- triclinic FeTa2F12 (P-1): r2SCAN+U+rVV10 C44 18.8 GPa, C55 21.1 GPa, C66 11.4 GPa, C14 -4.3 GPa, C15 -1.4 GPa, C16 1.1 GPa
- monoclinic Y6CTe3S2 (C2/m): r2SCAN meta-GGA C46 18.6 GPa
- tetragonal Sc5AuGa2 (I4/mcm): r2SCAN meta-GGA C11 142 GPa, C12 65.4 GPa, C13 58.0 GPa, C33 111 GPa, C44 32.4 GPa, C66 57.6 GPa
- monoclinic TlBiO2 (C2/c): r2SCAN+rVV10 C11 52.5 GPa, C12 16.0 GPa, C13 47.7 GPa, C22 21.7 GPa, C23 15.9 GPa, C33 61.7 GPa
- tetragonal Pr9Ga4 (I4/m): r2SCAN meta-GGA C16 -1.3 GPa
- SrRh2(SeO3)4 (P2/m): r2SCAN meta-GGA C11 94.4 GPa, C12 42.1 GPa, C13 31.8 GPa, C22 190 GPa, C23 48.0 GPa, C33 91.1 GPa
- monoclinic Nb4WRh (P2/m): r2SCAN meta-GGA C44 49.0 GPa, C55 82.8 GPa, C66 48.0 GPa, C15 -23.9 GPa, C25 15.9 GPa, C35 14.8 GPa
- monoclinic Pd8GaGe2 (C2/m): r2SCAN meta-GGA C46 2.9 GPa